Calculated properties

formula	space group	method	result
chromium vanadium molybdenum oxide (CrV2MoO6)	R3	r2SCAN+U	one-dimensional rms displacement of Cr atoms at 298 K 0.056 Å; one-dimensional rms displacement of V atoms at 298 K 0.059 Å; one-dimensional rms displacement of Mo atoms at 298 K 0.055 Å; one-dimensional rms displacement of O atoms at 298 K 0.069 Å
barium hafnium molybdenum oxide (Ba3Hf2MoO9)	C2/m	r2SCAN+U	one-dimensional rms displacement of Ba atoms at 298 K 0.078 Å; one-dimensional rms displacement of Hf atoms at 298 K 0.052 Å; one-dimensional rms displacement of Mo atoms at 298 K 0.051 Å; one-dimensional rms displacement of O atoms at 298 K 0.086 Å
sodium gadolinium chloride (Na2GdCl5)	Pnma	r2SCAN meta-GGA	one-dimensional rms displacement of Na atoms at 298 K 0.215 Å; one-dimensional rms displacement of Gd atoms at 298 K 0.112 Å; one-dimensional rms displacement of Cl atoms at 298 K 0.155 Å
La2OSeF2	P63/m	r2SCAN meta-GGA	one-dimensional rms displacement of La atoms at 298 K 0.075 Å; one-dimensional rms displacement of O atoms at 298 K 0.084 Å; one-dimensional rms displacement of Se atoms at 298 K 0.088 Å; one-dimensional rms displacement of F atoms at 298 K 0.098 Å
cesium yttrium zinc selenide (CsYZnSe3)	Cmcm	r2SCAN+rVV10	one-dimensional rms displacement of Cs atoms at 298 K 0.148 Å; one-dimensional rms displacement of Y atoms at 298 K 0.101 Å; one-dimensional rms displacement of Zn atoms at 298 K 0.116 Å; one-dimensional rms displacement of Se atoms at 298 K 0.104 Å
Ba1 O8 P2 Zn2	P21/c	r2SCAN meta-GGA	one-dimensional rms displacement of Ba atoms at 298 K 0.103 Å; one-dimensional rms displacement of Zn atoms at 298 K 0.101 Å; one-dimensional rms displacement of P atoms at 298 K 0.088 Å; one-dimensional rms displacement of O atoms at 298 K 0.121 Å
B2 Ga1 Li3 O6	P-1	r2SCAN meta-GGA	one-dimensional rms displacement of Li atoms at 298 K 0.112 Å; one-dimensional rms displacement of Ga atoms at 298 K 0.079 Å; one-dimensional rms displacement of B atoms at 298 K 0.081 Å; one-dimensional rms displacement of O atoms at 298 K 0.094 Å
B1 Hf5 N4	I4/m	r2SCAN meta-GGA	one-dimensional rms displacement of Hf atoms at 298 K 0.052 Å; one-dimensional rms displacement of B atoms at 298 K 0.058 Å; one-dimensional rms displacement of N atoms at 298 K 0.061 Å
silver copper gallium oxide (AgCuGa2O4)	P-6m2	r2SCAN meta-GGA	one-dimensional rms displacement of Ag atoms at 298 K 0.086 Å; one-dimensional rms displacement of Cu atoms at 298 K 0.099 Å; one-dimensional rms displacement of Ga atoms at 298 K 0.065 Å; one-dimensional rms displacement of O atoms at 298 K 0.070 Å
CuO (cupric oxide)	I4/m	r2SCAN meta-GGA	one-dimensional rms displacement of Cu atoms at 298 K 0.081 Å; one-dimensional rms displacement of O atoms at 298 K 0.085 Å
FeNbO4 (iron(III) niobate)	C2/m	r2SCAN+U	one-dimensional rms displacement of Fe atoms at 298 K 0.067 Å; one-dimensional rms displacement of Nb atoms at 298 K 0.060 Å; one-dimensional rms displacement of O atoms at 298 K 0.087 Å
F1 O3 Ra2 Sc1	I4mm	r2SCAN meta-GGA	one-dimensional rms displacement of Ra atoms at 298 K 0.084 Å; one-dimensional rms displacement of Sc atoms at 298 K 0.074 Å; one-dimensional rms displacement of O atoms at 298 K 0.097 Å; one-dimensional rms displacement of F atoms at 298 K 0.122 Å